Computed values

Compound & System & Theory & Remark & log10 k_ads→TS (s⁻¹) at 150 °C, adsorbed state as reactant & log10 k_ads→TS (s⁻¹) at 250 °C, adsorbed state as reactant & log10 k_ads→TS (s⁻¹) at 350 °C, adsorbed state as reactant \\
\hline
pristine rutile SnO2(110) & ligand transfer O* + COF2 → O-COF* + F*, which hands F to a top Sn atom (originally bonded to 5 O), 1.29 nm² supercell & transition-state theory on ωB97M-V//r2SCAN+rVV10 & not checked against measurements; a barrierless path may exist; a higher saddle may lie on the way; sensitive to the slab's thickness; the saddle covers only a later part of the step & 2.3 & 4.3 & 5.6 \\